Computed values

Formula; Case; Functional; Remark; Result
magnesium oxide; Mn interstitial; HSE; "a lower state may be missing; this method missed its lab check on levels"; emission width at 300 K (electron capture at charge +2) 0.74 eV
cubic scandium oxide; Cl on the O site; DD-RSH-CAM; this method missed its lab check on levels; emission width at 300 K (hole capture at charge 0) 0.72 eV